DFT results

1. SiO$_{2}$ on (001)-oriented Si, Si atom (bonded to 1 N at 1.72 Å and 3 Si at 2.34 to 2.42 Å; bonded to the added N; 0.7 Å into the Si from the interface) at a Si dangling bond (backed by three Si, a model of the Pb1 centre) with added NH2 (charge 0; 0.6 Å into the amorphous SiO2 from the interface) in a stack: HSE06 ΔSCF (remark: atoms' shifts narrowly missed their lab check; one small model of the interface; the frozen core made Si's shifts 12% too large in test molecules) Si 2p core-level shift relative to the mean binding energy inside defect-free Si 0.46 eV